crystal  theory  remark  reaction energy with each species adsorbed separately [eV]
elementary step CH2C(C)CC* + * → CH2CCC* + C* on Ru(0001)  rev-vdW-DF2  not checked against measurements  -0.16
*CH3CCH2 + *O → *CH3CCH + *OH on Mo(110)  rev-vdW-DF2  not checked against measurements  -0.06